Compound	Space group	Functional	Result
Ag3VO4	R3c	HSE06	computed VBM–CBM gap 2.4 eV
rhombohedral Ti3ReC4	R-3m, no. 166	r2SCAN	magnetic moment 0.0 Bohr magnetons per atom